We ran HSE06 on the (010) face of monoclinic IrSbAs (P21/c, no. 14) (slab thickness = 9.5 Å) and found that its work function is 4.90 eV.
We ran HSE06 on the (100) face of orthorhombic MoPd2 (Cmcm, no. 63) (slab thickness = 12.3 Å) and found that its work function is 4.99 eV.
When the (110) face of tetragonal IrRh2Al3 (P4/mmm, no. 123) (slab thickness = 8.4 Å) is calculated with r2SCAN, the work function is 4.99 eV.
When the (100) face of tetragonal PdAu4Ag3 (I4/mmm, no. 139) (slab thickness = 4.0 Å) is calculated with r2SCAN+SOC (remark: doubtful), the work function is 4.89 eV.